{"formula": "short-circuited Pt(111)/wurtzite Al₀.₆₇Sc₀.₃₃N(0001)/Pt(111) capacitor", "case": "8 cation planes thick, ordered alloy with zigzag chains of the rarer cation, fcc Pt strained to fit the film, abrupt single-domain model, with 1/3 H added for each outermost cation at its top interface, polarized away from the top interface, at the interface that the polarization points toward", "xc": "r²SCAN+rVV10", "remark": "not checked against measurements", "areal density of Al(film)–Pt(electrode) contacts [per nm²]": 7.2, "min. contact length (film Al to electrode Pt) [Å]": 2.52, "interatomic distance averaged over Al(film)···Pt(electrode) contacts [Å]": 2.53, "areal density of Sc(film)–Pt(electrode) contacts [per nm²]": 14.5, "min. contact length (film Sc to electrode Pt) [Å]": 2.69, "interatomic distance averaged over Sc(film)···Pt(electrode) contacts [Å]": 3.13}